According to r²SCAN+rVV10, monoclinic divanadium pentoxide [P2/m] (P = 5 GPa) (remark: doubtful: it includes the strain energy of another functional's geometry) has a ΔH relative to I4/mmm of -208.0 meV per atom.